With hybrid DFT (HSE06), we obtain for C diffusion via the O–Si⁴⁺–O path around site 8 (∠Si–O–Si = 129° and 153°) in Si(110)/SiO$_{2}$ interface model A at a strain of +6.0% a reaction energy ΔE for the diffusion step of -0.850 eV and a migration energy of 1.86 eV.
Calculations on B_Ge at the a-Ti$_{0.50}$(Si,Ge)0.50/Si$_{0.5}$Ge$_{0.5}$ contact (plane 3, site 3, 2 Ge + 2 Si neighbours, sample 6) with PET-MAD (a learned potential, unrelaxed) yield a dopant segregation energy referenced to the bulk of 0.186 eV.
With DFT (r2SCAN), we obtain for the B-decorated Ru (11$\bar{2}$4) grain boundary (interstitial sites 1 and 2 occupied) a per-defect segregation energy of -2.40 eV, a grain boundary energy (GBE) of -0.438 J m-2, an excess volume V$_{ex}$ of 0.517 Å and an area-specific resistance of 0.6609 fΩ m².
With PET-MAD (a learned potential), we obtain for a (10-11) grain boundary in Ru with C in hole 3 and S for its tight atom a per-defect segregation energy of -0.0744 eV, a grain boundary energy (GBE) of 0.217 J m-2 and an excess volume V$_{ex}$ of 2.01 Å.
With a tunnelling model on r²SCAN (VASP, relaxed), we obtain for substitutional S on Si site 1 of plane 2, with 4 Si nearest neighbors, in sample 17 of an amorphous Ti$_{0.50}$Si$_{0.50}$ contact to Si a log10 of the specific contact resistivity in Ω·cm² of -9.37.
With kinetic Monte Carlo on the mean of r²SCAN and BEEF-vdW, we obtain for O$_{ads}$ on Ir(111) (O$_{2}$ dose 30 L, dosing temperature 200 K) an O coverage of 0.52 ML.
Calculations on a Σ27(115) grain boundary in Cu with S for its tight atom, in a 2-fold cell with r²SCAN (our DFT code, on a learned potential's structure, mesh ang: 32) yield a per-defect segregation energy of -0.362 eV.
Calculations on Si-site Sb at the junction of amorphous Ti$_{0.33}$(Si,Ge)0.67 with Si$_{0.5}$Ge$_{0.5}$ (sample no. 4, layer 5, site no. 1, local environment: 1 Ge, 3 Si) with r²SCAN (VASP, relaxed) yield a dopant segregation energy referenced to the bulk of -0.159 eV, a ΔSBH for electrons of -0.781 eV and a dopant-induced volume change ΔV of 9.18 Å³.
With a tunnelling model on HSE06 + spin-orbit coupling, we obtain for S for Si in the film (site 7, with 7 Ti, 2 Ge and 1 Si as neighbours) at a contact of amorphous Ti0.50(Si,Ge)0.50 on Si0.5Ge0.5, wide sample 3 a log10 of the specific contact resistivity in Ω·cm² of -8.79.
Calculations on O hopping along Ge(for Si⁴⁺)-BH(for O)-Si⁴⁺ in amorphous SiO2, model C (across 46: Si-O-Si 162°) with HSE06 (CP2K, on a learned potential's structure) yield a defect formation energy relative to the atom in c-Si of 0.779 eV and a reaction energy ΔE for the diffusion step of -1.70 eV.
Calculations on O$_{2}$ on a one-atom-thick Re overlayer on Os(0001) (strained by -4.8%, O adatoms at 3/4 ML) with PET-MAD (a learned potential) yield an E$_{act}$ (O$_{2}$ diss.) of 0.00 eV and an energy change on dissociative chemisorption of O$_{2}$ of -6.62 eV.
With CCSD(T) at the basis limit, we obtain for the reaction in which SiCl$_{2}$ inserts into the bond between H$_{3}$Si and SnH$_{3}$ an energy barrier of the insertion reaction of 59.07 kJ mol⁻¹, a reaction energy ΔE of -141.69 kJ mol⁻¹ and a singlet-to-triplet excitation energy of the inserting species of 229.32 kJ mol⁻¹.
With PET-MAD (a learned potential), we obtain for the Ru (10$\bar{1}$3) grain boundary (structure 2) with substitutional O at the tight site a per-defect segregation energy of -1.11 eV, a grain boundary energy (GBE) of 0.117 J m-2 and an excess volume V$_{ex}$ of 0.485 Å.
Calculations on O on Cu(111) under +3% strain with BEEF-vdW (VASP) yield an O adsorption energy at 1/4 ML coverage of -1.49 eV, an O adsorption energy (θ = 1/4 → 1/2 ML) of -0.32 eV, a differential adsorption energy of oxygen on going from 1/2 to 1 monolayer of 0.965 eV, a ΔΦ at 1/4 ML of 1.11 eV and a ν$_{⊥}$(O) at 1/4 ML of 414 cm⁻¹.
With a tunnelling model on HSE06 (our DFT code, unrelaxed), we obtain for As_Ge at the a-Ti$_{0.50}$(Si,Ge)0.50/Si$_{0.5}$Ge$_{0.5}$ contact (plane 5, site 3, 3 Ge + 1 Si neighbours, sample 9) a log10 of the specific contact resistivity in Ω·cm² of -9.54.
With the mean of r²SCAN and BEEF-vdW, we obtain for chemisorbed O on 1 ML of Ti on Ir-covered Pt(111) strained by +0.6% an O adsorption energy at 1/4 ML coverage of -6.67 eV, a ΔΦ at 1/4 ML of 0.18 eV and an energy of interchanging the first and second layers of the O-covered surface of 0.96 eV atom⁻¹.
With PET-MAD (a learned potential), we obtain for a Σ19(116) Cu grain boundary with C at interstitial sites 1 and 2 a per-defect segregation energy of -0.176 eV, a grain boundary energy (GBE) of 0.642 J m-2 and an excess volume V$_{ex}$ of 0.422 Å.
Calculations on the boron impurity in an open-volume site of an amorphous Ti$_{0.50}$Si$_{0.50}$ contact film on silicon (site 1, empty coordination shell, sample 8) with r²SCAN (VASP, relaxed) yield a dopant segregation energy referenced to the bulk of -0.736 eV, a ΔSBH for electrons of 0.173 eV and a dopant-induced volume change ΔV of -0.298 Å³.
Calculations on the reaction in which Al(CH$_{3}$) inserts into the bond between H$_{3}$SiH$_{2}$Si and OSiH$_{3}$ with MP2 (Psi4) yield a binding energy E$_{b}$ of the complex of 20.91 kJ mol⁻¹, an energy barrier of the insertion reaction of -8.95 kJ mol⁻¹ and a reaction energy ΔE of -193.51 kJ mol⁻¹.
With OrbMol (a learned potential, on PBE0 structures), we obtain for the insertion of GeH(SiH3) into H3Si-GeH3 an energy barrier of the insertion reaction of 3.44 kJ mol⁻¹, a reaction energy ΔE of -197.20 kJ mol⁻¹ and a singlet-to-triplet excitation energy of the inserting species of 61.32 kJ mol⁻¹.
Calculations on arsenic replacing silicon at site 4 (surrounded by 3 Ti and 3 Si) in atomic plane 2 of sample 17 of an amorphous Ti$_{0.50}$Si$_{0.50}$ contact on silicon with r²SCAN (VASP, relaxed) yield a dopant segregation energy referenced to the bulk of -0.683 eV, a ΔSBH for electrons of -0.195 eV and a dopant-induced volume change ΔV of 3.34 Å³.
Calculations on O/Al/Au/Al(111) at +10.5% strain with PET-MAD (a learned potential) yield an O adsorption energy at 1/4 ML coverage of -5.31 eV, an O adsorption energy (θ = 1/4 → 1/2 ML) of -5.92 eV, a differential adsorption energy of oxygen on going from 1/2 to 1 monolayer of -6.61 eV and a ν$_{⊥}$(O) at 1/4 ML of 388 cm⁻¹.
Calculations on a grain boundary on the (10$\bar{1}$4) plane in Ru with LDA (CP2K, unrelaxed, basis: double-ζ polarised) yield an area-specific resistance of 0.5927 fΩ m².
Calculations on Sb migration along the Si³⁺–O–Si⁴⁺ path at a rough Si(001)/SiO$_{2}$ interface (across site 28, Si–O–Si angle 163°) with PET-MAD (a learned potential) yield a defect formation energy relative to the atom in c-Si of 5.52 eV and a migration energy of 0.667 eV.
Calculations on a Σ19(116) boundary in molybdenum with S and O segregated to interstitial positions 1 and 2, respectively, and another O replacing the host atom at the small-volume site with DFT (r2SCAN) yield a per-defect segregation energy of -2.38 eV, an excess volume V$_{ex}$ of 1.15 Å and an area-specific resistance of 1.506 fΩ m².
With r²SCAN (our DFT code, on a learned potential's structure), we obtain for a Σ13(134) grain boundary in Ir with substitutional Cl at the loose site an area-specific resistance of 0.8026 fΩ m².
With HSE06 + spin-orbit coupling (our DFT code), we obtain for Sn in a void of the film (site 2, with 2 Ti and 6 Si as neighbours) at a contact of amorphous Ti0.33Si0.67 on Si, sample 3 a dopant segregation energy referenced to the bulk of 0.668 eV and a ΔSBH for electrons of -0.117 eV.
With r²SCAN (VASP), we obtain for the O/Mo(110) adsorption system an O adsorption energy at 1/4 ML coverage of -4.31 eV, a ΔΦ at 1/4 ML of 0.09 eV and a ν$_{⊥}$(O) at 1/4 ML of 491 cm⁻¹.
With HSE06 + spin-orbit coupling, we obtain for P for Ge in plane 2 (site 2, with 4 Ge as neighbours) at a contact of amorphous Ti0.50Ge0.50 on Ge, sample 1 a dopant segregation energy referenced to the bulk of -0.609 eV and a ΔSBH for electrons of -0.283 eV.
With r²SCAN (VASP, relaxed, spin orbit: False), we obtain for substitutional In on Si site 1 of plane 2, with 4 Si nearest neighbors, in sample 2 of an amorphous Ti$_{0.33}$Si$_{0.67}$ contact to Si a dopant segregation energy referenced to the bulk of -0.516 eV, a ΔSBH for electrons of 0.0903 eV and a dopant-induced volume change ΔV of 9.03 Å³.
Calculations on Se for Si in plane 2 (site 1, with 4 Si as neighbours) at a contact of amorphous Ti0.50Si0.50 on Si, sample 19 with DFT (r2SCAN) yield a dopant-induced volume change ΔV of 12.1 Å³, a remaining energy difference once the dopant is removed of 0.00013 eV and a magnitude of the residual volume change ΔV$_{res}$ after dopant removal of 0.064 Å³.
With r²SCAN (VASP, four layers), we obtain for atomic oxygen on the Co monolayer supported on Rh(111) at a strain of -3% an O adsorption energy at 1/4 ML coverage of -3.00 eV, an O adsorption energy (θ = 1/4 → 1/2 ML) of -2.43 eV and a differential adsorption energy of oxygen on going from 1/2 to 1 monolayer of -1.80 eV.